Zr2TaC2 [P-3m1] / r²SCAN / net moment 0.00 μB per atom
BC2Y2 [#139] / phonons alone in r2SCAN, at 300 K / mean free path of electrons at 300 K in r2SCAN, with any correction for spin-orbit coupling 5.2 nm / phonon-limited resistivity at 300 K in r2SCAN, with any correction for spin-orbit coupling 29.44 μΩ cm